DFT results

| Compound | Symmetry | System | experimental value | Functional | Incompressibility [GPa] |
|---|---|---|---|---|---|
| NbMo3 | No. 71 | - | - | MACE-MPA-0 (machine-learned potential) | 291 |
| Sr2HFBr2 | No. 115 | - | - | PET-MAD-S 1.6 (machine-learned potential) | 39 |
| MgFeC2O6 | No. 148 | - | - | MACE-MPA-0 (machine-learned potential) | 107 |
| Fe2Ni9Si | No. 123 | - | - | MACE-MPA-0 (machine-learned potential) | 209 |
| CsKS | No. 62 | - | - | PET-OMat-S+D3(BJ) (machine-learned potential) | 19 |
| La4Ni3PtO10 | No. 2 | - | - | PET-OMat-S (machine-learned potential) | 125 |
| SnGeO4 | No. 82 | - | - | vdW-DF2 | 20 |
| InPS2 | No. 166 | - | - | MACE-MPA-0 (machine-learned potential) | 61 |
| C15 ScIr2 | - | at the lattice parameters of UIr2 | - | DFT (PBEsol) | 194 |
| BaAgN | C2/c | - | - | PET-OMat-S (machine-learned potential) | 47 |
| Nb7Ni | No. 166 | - | - | SevenNet-l3i5 (machine-learned potential) | 176 |
| V7Cr | No. 139 | - | - | DFT (PBEsol) | 206 |
| Ti2Au4Cd3 | No. 164 | - | - | PET-MAD-S 1.6 (machine-learned potential) | 108 |
| CaCdV2O7 | No. 5 | - | - | PET-OMAD-S (machine-learned potential) | 82 |
| BaPtPb3 | No. 107 | - | - | DFT (r2SCAN) | 55 |
| Co4ZnGa3 | No. 123 | - | - | PET-OMat-S (machine-learned potential) | 170 |
| YRhC | No. 131 | - | - | DFT (PBEsol) | 150 |
| ZnTi2Te4 | No. 12 | - | - | DFT (r2SCAN) | 51 |
| MgPd6Al | No. 123 | - | - | DFT (PBEsol) | 168 |
| NbIr2Ru | Cmcm | - | - | MACE-MPA-0 (machine-learned potential) | 343 |
| NiAu5 | No. 10 | - | - | EAM (force field) | 167 |
| In2TeSe | P63mc | - | - | rev-vdW-DF2 | 23 |
| Y3Mg4Al2 | No. 12 | - | - | PET-OMat-S (machine-learned potential) | 48 |
| hcp Sn | P63/mmc | - | Sn (tetragonal, I41/amd): bulk modulus 57 GPa (isothermal) | AM05 | 55 |
| Sr2NiAg | No. 194 | at the lattice parameters of Sr2NiCu | - | DFT (r2SCAN) | 39 |
| SrLi2Se2 | I41/amd | - | - | SevenNet-0+D3(BJ) (machine-learned potential) | 37 |
| Cd4TaNbO9 | P3c1 | - | - | PET-OMat-S (machine-learned potential) | 129 |
| BaAl2Ti2O8 | No. 147 | - | - | DFT (PBEsol) | 77 |
| CoCu | No. 5 | - | - | SevenNet-0 (machine-learned potential) | 164 |
| Ca2PbBr6 | P-31m | - | - | r2SCAN+D3(BJ) | 16 |
| SbScO3 | R3m | - | - | DFT (PBEsol) | 86 |
| Mo3Pd | No. 223 | - | - | hybrid DFT (HSE06) | 275 |